DFT results

β-Si3N4 [P63/m], Hf on Si's site next to a vacancy of N, charge 0, spin 1/2, on the N site with 3 Si at a mean 1.73 Å, about Cs symmetry / HSE / net spin on all the Hf atoms: 0.27 electrons / net spin on all the N atoms: 0.28 electrons / net spin on all the Si atoms: 0.45 electrons